Calculated properties

When the reaction Ru(dmbd)(CO)2* → Ru(dmbd)(CO)* + CO* on Ru(10-15) (dmbd: 2,3-dimethylbutadiene) is calculated with optB88-vdW//rev-vdW-DF2 (remark: the same calculation in rev-vdW-DF2 missed its lab check; a bond is so stretched that an adsorbate may be little more than its pieces; the barrier may be far too high, as the path may not begin at the reactant's lowest pose; the path may not begin at the reactant's pose), the activation energy from the adsorbed reactant is 0.48 eV.

When the reaction MoH2Cp2* → MoH2(cyclo[CCHCHCHCH])(Cp)* + H* on Mo(110) precovered with 1.1 (Cp) per nm² (periodic surface cell of 1.75 square nanometres) is calculated with optB88-vdW//rev-vdW-DF2 (remark: the same calculation in rev-vdW-DF2 missed its lab check on clean surfaces' barriers; it may split as it lands), the activation energy from the adsorbed reactant is 1.00 eV.